DFT results

Q: What does HSE06 on r²SCAN geometries give for an In atom (bonded to 5 O at 2.01 to 2.30 Å) in amorphous InGaZnO4 of low density (5.24 g/cm³) (defect-free, quenched sample 6) (remark: such values missed their lab check, which had only other elements; a learned potential made the glass)?
A: The quadrupole coupling C_Q of ¹¹⁵In is -345 MHz.